Simulation summary

## MoHfNb2S4Se4, ultrathin sheet
HSEsol results
electron affinity (EA): 5.7 eV

## HfZrTe2Se2, sheet, +1.6% biaxial strain in its plane
HSE06 hybrid DFT results
electron affinity (EA): 4.7 eV

## InGaSSe, sheet
DFT (PBE) results
remark: doubtful
electron affinity (EA): 4.7 eV

## MoSe2, ultrathin sheet
DFT (PBEsol) results
electron affinity (EA): 3.8 eV

## Hg6Si2O7, ultrathin sheet
DFT-LDA results
electron affinity (EA): 2.9 eV

## Sb2Se3, ultrathin sheet
r2SCAN meta-GGA results
electron affinity (EA): 4.2 eV

## CdPbO2, sheet, +2% biaxial strain in its plane
PBE+D3 results
electron affinity (EA): 2.3 eV

## InS, ultrathin sheet
DFT (PBEsol) results
electron affinity (EA): 4.8 eV

## MnSb2F12, ultrathin sheet, uniaxial strain of +0.75% in the sheet plane, transverse to the shortest primitive vector
DFT (PBEsol) results
electron affinity (EA): 6.2 eV

## InSe, ultrathin sheet
r2SCAN meta-GGA results
electron affinity (EA): 4.3 eV

## SnGeSe2, sheet
DFT (PBE) results
remark: doubtful
electron affinity (EA): 3.3 eV

## ordered GeS1.5Se0.5, ultrathin sheet, lattice parameters set to Sn2S3Se values
DFT (PBEsol) results
remark: doubtful
electron affinity (EA): 6.2 eV